{"compound": "otherwise H-terminated Si(001)-(2×1)", "system": "reaction B2H6(g) → BH3* + BH3(g) (dissociative adsorption; one BH3 stays on the Si atom) at the two atoms of one dimer (bare Si and bare As), 2.36 nm² cell", "method": "r²SCAN+rVV10", "remark": "this method missed its lab check on barriers; the products lie above the transition state; the saddle may be that of another motion", "overall activation energy, largest rise from any state to a later one, with desorption included [eV]": 1.36}